formula, space group, functional, result
FeOs2O8, P-3, r2SCAN+rVV10, calculated energy gap 0.00 eV
orthorhombic In₅La₆Sn, "Immm, orthorhombic", r2SCAN meta-GGA, "plasma energy 2.73 eV; rms Fermi velocity ⟨v_F²⟩^(1/2) 4.71 ×10⁵ m/s; product of electrical resistivity ρ and carrier mean free path λ 36.8 ×10⁻¹⁶ Ω m²; minimum plasma frequency 2.50 eV; ωp,max 2.98 eV; ρ0λ along the best axis 30.3 ×10⁻¹⁶ Ω m²"
monoclinic AlPtY, "P2₁/m, monoclinic", r2SCAN meta-GGA, electronic density of states N(EF) with SO coupling 0.54 per eV per atom; E_coh with spin-orbit coupling 5.48 eV per atom
orthorhombic BaIn₄Rh, "Pmma, orthorhombic", r2SCAN meta-GGA, calculated energy gap 0.00 eV
cubic ErGa₃Ru, "Pm3̄m, cubic", r2SCAN meta-GGA, atomic volume 17.0 Å³ per atom
monoclinic Au₈Mg₂Sc, "C2/m, monoclinic", r2SCAN meta-GGA, unscreened plasma energy of the conduction electrons 5.01 eV; smallest principal Drude plasma energy ħω_p 4.85 eV; −ε1/ε2 at 633 nm 0.65; solar absorptance αs (opaque) 33 %; visible light transmittance of a 10 nm film 25 %; hyperbolic spectral bandwidth Δ(ħω) 0.00 eV
monoclinic Ag₂IrSc₈, "C2/m, monoclinic", r2SCAN meta-GGA, calculated energy gap 0.00 eV
monoclinic C₃Hf₄In₃Zr₂, "C2/c, monoclinic", r2SCAN meta-GGA, mean Bader atomic volume of hafnium 14.4 Å³; mean Bader atomic volume of zirconium 14.3 Å³; mean Bader atomic volume of indium 28.2 Å³; mean Bader atomic volume of carbon 14.5 Å³
rhombohedral Ag₂BaIn₄Pd, "R3̄m, rhombohedral", r2SCAN meta-GGA, atomic volume 24.7 Å³ per atom
monoclinic F₅Na₂Pd, "C2/m, monoclinic", r2SCAN meta-GGA, magnetization M 0.00 μB/atom
rock-salt YbS, Fm-3m, r2SCAN meta-GGA, volume-normalized absorption cross section of a small nanosphere in water (400–700 nm) 15 μm²/μm³; volume-normalized absorption cross section of a small nanosphere in water (700–1350 nm) 14 μm²/μm³
NaMgScCl6, P-31c, r2SCAN+rVV10, energy above the ground-state hull 0.0 meV/atom; cohesive energy per atom 4.02 eV per atom; D_calc 2.38 g/cm3